Simulation summary

Crystal; Symmetry; Method; Result
SrSbSe2F; P4/nmm; r2SCAN+rVV10; "closest Sr–F contact distance 2.48 Å; closest Sb–Se contact distance 2.52 Å"
orthorhombic BaSrZnP2; Cmc2_1, orthorhombic; r2SCAN+rVV10; "closest Zn–P contact distance 2.49 Å; closest Sr–P contact distance 2.95 Å; closest Ba–P contact distance 3.11 Å"